DFT results

non-crystalline InGaZnO4 formed by cooling at 3 kelvin per picosecond, Zn atom (bonded to 3 O and 1 H; to 4 O without the defect; 1.97 Å from the defect) at an O vacancy holding two H (charge +2; as one H on metal and a hydroxyl; the missing O was bonded to 2 In, 1 Ga and 1 Zn; nearest metals Ga at 1.9 Å, Zn at 2.1 Å, In at 2.3 Å, In at 2.5 Å and Zn at 3.3 Å) | r²SCAN (remark: not checked against measurements; a learned potential made the glass; without the cell's charged background, about 0.2 eV higher per unit of positive charge; with the core hole its sign may differ) | initial-state Zn 1s core-level shift (CLS) from the mean Zn binding energy in the defect-free film 1.15 eV | Zn 1s BE shift (initial state only, same atom, defective minus pristine) 1.03 eV
reaction Sc(cyclo[C(CH2)CHCHCHCH])(MeCp)2* → Sc(MeCp)2* + cyclo[C(CH2)CHCHCHCH]* on Al/Sc-terminated Al3Sc(111) | harmonic transition-state theory on r²SCAN+rVV10//rev-vdW-DF2 (remark: the same calculation in rev-vdW-DF2 missed its lab check on barriers; a bond is so stretched that an adsorbate may be little more than its pieces; the path may rise further; the path may not begin at the reactant's pose; only an estimate, as no saddle converged) | 200 °C forward rate constant, log10(k/s⁻¹) 8.5 | 300 °C forward rate constant, log10(k/s⁻¹) 9.3 | 400 °C forward rate constant, log10(k/s⁻¹) 9.9